{"compound": "bare Al(111)", "system": "N atom (in C6H14N; bonded to 2 C, and to Al of the surface) of the adsorbed product of the step SiH3(NiPr2) → SiH3* + NiPr2*, coverage 0.91 per nm²", "method": "RPBE ΔSCF on r2SCAN+rVV10 geometries", "remark": "not checked against measurements; the product may have lower forms", "ΔBE(N 1s) vs. N bonded to 2 C and Si in SiH3(NiPr2)(g) (adsorbate-free surface work function added) [eV]": -2.55}
{"compound": "alpha-Al2O3", "system": "Ru incorporated on the Al sublattice, charge -2, spin 1/2, about C1 symmetry, nucleus: O with 4 Al at 1.84 to 2.02 Å, 4.77 Å from the atom with the most spin", "method": "DD-PBE0 on HSE06 geometries", "remark": "this charge is never the stable one", "¹⁷O isotropic hyperfine coupling constant [MHz]": -5.12, "¹⁷O anisotropic hfi parameter (A∥ − a)/2 [MHz]": -0.67, "nuclear quadrupole coupling constant of ¹⁷O [MHz]": 3.49, "spin density integrated over the atom's Voronoi cell [electrons]": 0.004}
{"compound": "hexagonal La2O3", "space_group": "P-3m1", "system": "Ge incorporated on the La sublattice, total spin moment of 0 μB in the +1 charge state and 1 μB in the 0 charge state", "method": "HISS", "remark": "one charge is never the lowest (negative U); the host also self-traps holes; such values missed their lab check", "vertical emission energy for radiative capture of a hole by the defect in charge state 0 [eV]": 2.57}
{"compound": "the gas-phase oxidative addition Rh(CH2CHCH2)(CO)2 + SiHCl3 → RhH(CH2CHCH2)(SiCl3)(CO)2", "method": "PW6B95-D3(BJ)//ωB97X-D3(BJ)", "remark": "the same calculation in ωB97M-V missed its lab check on transition metals' reaction enthalpies; a species has a lower, rearranged form", "ΔrH(298 K) [kJ/mol]": -32.5}
{"compound": "AlN", "system": "O–O defect pair (O_{N}–O_{N}), defect charge -1, electron spin 1/2, point symmetry ~C1", "method": "PBEsol on HSE06 geometries", "remark": "this charge is never the stable one", "total aluminum spin population [electrons]": 0.67, "total nitrogen spin population [electrons]": 0.30, "total oxygen spin population [electrons]": 0.03}
{"compound": "Pb2ZrTiO6", "space_group": "R3m", "system": "Sc on Pb's site, on the 3a site with 9 O neighbours at a mean 2.77 Å", "method": "hybrid DFT (HSE06)", "remark": "this charge state isn't settled", "nearest-neighbour Sc–O distance, charge state +1 [angstrom]": 2.01, "off-center distance of the Sc dopant, charge state +1 [angstrom]": 0.88, "nearest-neighbour Sc–O distance, charge state 0 [angstrom]": 2.00, "off-center distance of the Sc dopant, charge state 0 [angstrom]": 0.89}
{"compound": "GaN(0001) with three F for every four top Ga atoms", "system": "etch step *GaF + HCl(g) → *GaF-Cl + H (on 1 N), where Cl is shared with Ga (HCl splitting its H-Cl bond), one Ga at the site coordinated before the step to F at 1.77 Å and N at 1.95, 1.97 and 1.97 Å, 1.05 nm² simulation cell", "method": "RPBE//r2SCAN+rVV10", "remark": "not checked against measurements; other bonds change too; the polar slab has an unscreened field", "reaction energy with the separated reactants as the zero of energy [eV]": -0.33}
{"compound": "N2 on PF3-precovered Ir(111) (2.9 PF3/nm²)", "system": "in-plane cell area 1.03 nm²", "method": "rev-vdW-DF2", "remark": "this method missed its lab check on clean surfaces", "adsorption energy ΔE_ads (exothermic negative) [eV]": -0.62, "coverage-induced change in adsorption energy from the clean surface (positive if weaker) [eV]": 0.00}
{"compound": "Si4O5N2 in the amorphous state", "system": "reaction Si-O + H2 → Si-H + H-O of one molecule with one Si-O bond, one typical bond, r = 1.65 Å, θ(Si–O–Si) = 139°, nearest neighbors of attacked Si: 2 O and 2 N, of leaving O: 2 Si", "method": "r2SCAN+rVV10", "remark": "this method missed its lab check on reaction energies; a learned potential made the glass", "Gibbs energy of reaction ΔrG (25 °C, all partial pressures 1 bar) [eV]": 2.59, "Gibbs energy of reaction ΔrG (400 °C, all partial pressures 1 bar) [eV]": 3.07, "Gibbs energy of reaction ΔrG (900 °C, all partial pressures 1 bar) [eV]": 3.71}
{"compound": "amorphous Ga-Zn-O with Ga:Zn = 2:1", "system": "Ga atom (bonded to 4 O; 3.65 Å from the defect) at an O vacancy holding one H (charge +1; as H on metal; the missing O was bonded to 2 Ga and 2 Zn; nearest metals Zn at 1.9 Å, Ga at 1.9 Å, Zn at 2.4 Å, Ga at 2.4 Å and Zn at 3.4 Å)", "method": "DFT (r2SCAN)", "remark": "such values missed their lab check; a learned potential made the glass; the sign means little, as η is near 1", "⁷¹Ga C_Q [MHz]": -8.8, "EFG asymmetry parameter η": 0.94}
{"compound": "Ta", "space_group": "Im-3m", "system": "Cr-vacancy complex (Cr_{Ta}–Va_{Ta}), lowest-energy state along the hop path", "method": "DFT (r2SCAN)", "remark": "the same calculation in PBEsol missed its lab check", "defect relaxation volume [Å3]": -14.8}
{"compound": "tin-doped GeO2 in the rutile (P42/mnm) structure (Sn on 6.25% of Ge sites, 2.2×10²¹ Sn atoms per cm³)", "system": "non-SOC calculation, ordered array of neutral impurities, host at its undoped r2SCAN lattice constants", "method": "DFT (r2SCAN)", "remark": "not checked against measurements", "conduction-band velocity normalised to the undoped value, after correction for supercell folding, at the energy to which one electron per dopant would fill the band": 1, "Bloch character of the unfolded conduction band at the filling level for one electron per dopant atom [%]": 98, "relative Sn weight in conduction-band states at the one-electron-per-dopant filling level [%]": 2.2, "projected weight of the undoped conduction band on the atom to be replaced, at the level one electron per dopant would reach [%]": 3.3}